Simulation summary

crystal, system, method, remark, zinc-67 quadrupolar coupling C_Q [MHz]
amorphous In-Ga-Zn oxide (In:Ga:Zn = 1:1:2), "Zn atom (bonded to 3 O; to 4 O without the defect; 3.48 Å from the defect) at an O vacancy holding two H (charge 0; as two H on metals; the missing O was bonded to 3 In and 1 Zn; nearest metals In at 2.1 Å, Zn at 2.3 Å, In at 2.5 Å, In at 2.6 Å and Zn at 3.4 Å)", HSE06 on r2SCAN geometries, such values missed their lab check; a learned potential made the glass; includes a lasting rearrangement of the glass, 62.5